Simulation summary

When the band of the symmetric N-C stretch of CH3 bonded to N (2 modes per cell) at the reacting site after the step O-H* + Mo(NMe2)4 → O-Mo(NMe2)3* + HNMe2 on OH-terminated α-cristobalite SiO$_{2}$(101) with 4.9 single Si-OH groups per nm² (cell covering 1.6 square nanometres) is calculated with rev-vdW-DF2 (remark: not checked against measurements; the product may have lower forms), the infrared intensity per cell for polarization perpendicular to the surface is 38 km/mol.